DFT results

HISS gives Ac2S2Te(11-20) surface in P-3m1, #164 (t_film = 9.7 Å) (remark: doubtful: it includes the strain energy of another functional's geometry) a specific surface energy of 0.69 J/m².

vdW-DF3-opt1 gives a neutral Al-on-Ni antisite in Pt3Ni2CuAl6 in Cmmm (24-atom cell) a D(E) averaged from about 0.4 eV below to about 0.4 eV above EF of 0.285 states/eV per atom.